Simulation summary

hybrid DFT (HSE06) predicts that calcium ferrite-type AlNaGeO4 has a net magnetic moment of 0.0 μB/atom.
r²SCAN+U gives WIr2O6 (space group P321) a net magnetic moment of 0.0 μB/atom.
DFT-PBEsol predicts that CuTi3 (space group Pm-3n) has a net magnetic moment of 0.0 μB/atom.
r²SCAN+rVV10 gives In2BaP2 (space group R-3m) a net magnetic moment of 0.0 μB/atom.
rev-vdW-DF2 predicts that HgCl2 (space group Cmce) has a net magnetic moment of 0.0 μB/atom.
DFT-PBEsol predicts that SnZnY (space group P63/mmc) has a net magnetic moment of 0.0 μB/atom.
hybrid DFT (HSE06) gives SnMg6S8 (space group Fm-3m) a net magnetic moment of 0.0 μB/atom.
rev-vdW-DF2 predicts that Bi2Sb2C3H6Te5Cl2 (space group P-1) has a net magnetic moment of 0.0 μB/atom.
r²SCAN+rVV10 predicts that Si3B4O12 (space group P1) has a net magnetic moment of 0.0 μB/atom.
DFT-PBEsol gives NbScN2 (space group R-3m) a net magnetic moment of 0.0 μB/atom.
DFT (r2SCAN) gives AgSi2As3 (space group Imm2) a net magnetic moment of 0.0 μB/atom.
DFT-PBEsol gives V5Si2P2 (space group Cmce) a net magnetic moment of 0.0 μB/atom.